Calculated properties

a 5-atom Zn cluster on monolayer 1T-SnS2, lowest heaped or upright form
functional: r2SCAN+rVV10
shortest Zn-Zn bond length in the cluster: 2.42 Å
nearest-neighbor distance to a surface S atom: 2.33 Å
net atomic charge summed over the cluster, Bader method: 2.01 e
Σm_Hirshfeld over the cluster atoms (spin only): 0.0 μ_B
binding energy of the cluster to the surface, relative to the free cluster in the same frozen geometry (positive if bound): 3.28 eV